Calculated properties

## LaLiO₄Ti (P4/nmm)
r²SCAN results
pressure derivative of the band gap: 22.0 meV/GPa
calculated bandgap volume deformation potential α_V: -2.67 eV
calculated a_V (lowest direct gap): -2.80 eV
bulk modulus B: 122 GPa

## Ni₃O₆Pd (R3)
r2SCAN+U results
pressure derivative of the band gap: 6.1 meV/GPa
calculated bandgap volume deformation potential α_V: -1.24 eV
calculated a_V (lowest direct gap): -1.27 eV
normalized volume derivative of the magnetic moment, (V/M)(dM/dV): 0.70
bulk modulus B: 204 GPa

## Ba₃Ca₃Mo₂N₈ (P2₁2₁2₁)
r²SCAN results
pressure derivative of the band gap: 23.6 meV/GPa
calculated bandgap volume deformation potential α_V: -1.60 eV
calculated a_V (lowest direct gap): -1.61 eV
bulk modulus B: 67.6 GPa

## BaCuF₈Pd₂ (P1̄)
r²SCAN results
pressure derivative of the band gap: 13.7 meV/GPa
calculated bandgap volume deformation potential α_V: -0.57 eV
calculated a_V (lowest direct gap): -0.48 eV
normalized volume derivative of the magnetic moment, (V/M)(dM/dV): 0.26
bulk modulus B: 41.4 GPa